{"formula": "AgTl2Bi2", "sg": "Amm2, no. 38", "xc": "r²SCAN with spin-orbit coupling", "Fermi-surface-averaged spin splitting in r²SCAN [meV]": 253}